Computed values

Q: What does GGA-PBEsol give for PtCu$_5$ (P$\bar{6}$2m)?
A: The lowest zone-centre optic mode frequency (negative when imaginary) is 100.0 cm^-1, the e-ph resistivity at 300 K (I ∥ ab) is 3.438 μΩ-cm, the phonon contribution to the c-axis resistivity at 300 K is 4.271 μΩ-cm, the electron-phonon interaction constant lambda is 0.159 and the electron MFP at 300 K is 24.41 nm.

Task: estimate the SG4 result for Sr$_3$CaS$_2$O$_2$ (P4/mmm) (remark: doubtful: the cell and its end members may not have kept one structure).
Answer: formation energy referenced to the Pm$\bar{3}$m phases of Sr$_3$CaO$_4$ and Sr$_3$CaS$_4$ 256.1 meV/atom